Simulation summary

At the HSE06 + one-dimensional multiphonon theory level, a nitrogen-on-oxygen substitution neighboring the hydrogen interstitial in monoclinic hafnium(IV) oxide (on the O site with 3 Hf neighbours at a mean 2.08 Å, net spin 1 μB at charge +1 and 0 μB at charge 0) (remark: one charge is never the lowest (negative U); the host also self-traps holes; other routes probably dominate; such values missed their lab check badly, and real capture can be far faster) shows a direct MPE hole capture cross section at 300 K (initial charge 0) of 3.3e-17 cm², a direct MPE hole capture cross section at 150 K (initial charge 0) of 5.2e-17 cm², a direct MPE hole capture cross section at 450 K (initial charge 0) of 2.4e-17 cm², a Cp (300 K, direct multiphonon capture, defect charge q = 0 before capture) of 2.2e-10 cm³/s and a thermal activation energy of σp near 300 K, hole capture by the defect in charge state 0 of -0.02 eV.